{"formula": "AlIrF₆", "sg": "R-3", "xc": "PET-OMat-S (machine-learned potential)", "B0 [GPa]": 41}